DFT results

Mg2WN3 (space group C2/c) / PBEsol / V/N 11.8 Å³ per atom
Pb2IrO4 (space group I4/mmm) / OFR2 / V/N 14.1 Å³ per atom
TiW2Al6 (space group C222), at 6 GPa / PET-OMAD-S (machine-learned potential) / V/N 14.8 Å³ per atom
RbKZnSe (space group F-43m), on the lattice of RbKZnTe / PBEsol / shear modulus (VRH average) 5.77 GPa / VRH-averaged elastic modulus E 14.45 GPa / elastic constant C11 18.24 GPa / elastic constant C12 5.43 GPa / elastic constant C44 5.38 GPa